Computed values

Formula & Space group & Theory & Result \\
\hline
CrIrPt2 & P4/mmm & r2SCAN + spin-orbit coupling & MCA constant 12.1 MJ/m³; magnetocrystalline anisotropy (MCA) 4.4 meV per magnetic atom; anisotropy field 58 T; magnetic hardness parameter κ 7.48; upper limit of the energy product 54 kJ/m³ \\
ScCrPt₆ & P4/mmm & r2SCAN + spin-orbit coupling & MCA constant 2.59 MJ/m³; magnetocrystalline anisotropy (MCA) 2.0 meV per magnetic atom \\
Y₂Co₅B₄ & Fmmm & r2SCAN + spin-orbit coupling & MCA constant 0.0092 MJ/m³; magnetocrystalline anisotropy (MCA) 0.0071 meV per magnetic atom \\
BaCrSe₂F & P2₁/m & r2SCAN + spin-orbit coupling & MCA constant 0.019 MJ/m³; magnetocrystalline anisotropy (MCA) 0.014 meV per magnetic atom \\